Simulation summary

hybrid DFT (HSE06) run on 3C-SiC, Co substitutional on Si, 3C polytype, charge 0, spin 1/2, about Cs symmetry, nucleus: Si with 4 C at 1.88 to 1.90 Å, 3.08 Å from the atom with the most spin, mean of 2 alike, the lower in isotropic coupling's size of 2 such (remark: the isotropic part lacks core polarization) finished: ²⁹Si Fermi contact term = -9.76 MHz, b(²⁹Si) (A∥ = a + 2b) = -0.82 MHz